{"compound": "a-SiO₂ with a low mass density", "system": "one CH4 molecule, most stable site in a single supercell, center 3.5 Å from the nearest unperturbed host atom, shortest guest–host distance d(H–O) = 2.76 Å", "method": "PBE0-D3(BJ) on r2SCAN+rVV10 geometries", "remark": "not checked against measurements; the glass is a bond-switching model", "E_sol (vs. free gas, < 0 if bound) [eV]": -0.32}